PET-OMat-S (machine-learned potential) predicts that platinum monoboride (P6₃/mmc) (remark: without LO-TO splitting) has a highest Γ-point phonon frequency of 793 cm⁻¹.